First-principles data

At the r2SCAN level, a tetragonal CoZn(201) slab (No. 123) shows a work function Φ of 4.33 eV.